Computed values

1. BiSSbTe2, two-dimensional (2D) nanosheet, two layers, parallel, Te over Te: r²SCAN+D3(BJ) (remark: doubtful) electron affinity (EA) 5.5 eV
2. cadmium chloride, two-dimensional (2D) nanosheet: HSE03 electron affinity (EA) 3.6 eV
3. PbI2, sheet, two layers, turned 180°, I over a deeper I: HSEsol electron affinity (EA) 3.8 eV
4. ordered In0.5Ga0.5Se0.5Te0.5, two-dimensional (2D) nanosheet, two layers, turned 180°, Se over a hollow: r²SCAN+rVV10 (remark: doubtful) electron affinity (EA) 3.6 eV
5. BiS4SbSn, two-dimensional (2D) nanosheet, two layers, parallel, S over S: PBE0@PBE (remark: doubtful) electron affinity (EA) 4.7 eV
6. boron phosphide, two-dimensional (2D) nanosheet, two layers, turned 180°, B over a hollow: r²SCAN+rVV10 electron affinity (EA) 4.2 eV
7. tin disulfide, two-dimensional (2D) nanosheet, two layers, parallel, S over S: DFT (LDA) electron affinity (EA) 5.5 eV
8. SeTeW, two-dimensional (2D) nanosheet, two layers, turned 180°, Se over W: HSE03 (remark: doubtful) electron affinity (EA) 3.2 eV